Si5GeN8 (Pm, no. 6) (under uniaxial strain of -3% in the [100] direction) was studied in HSE06@PBE, where its theoretical smallest direct gap equals 5.609 eV.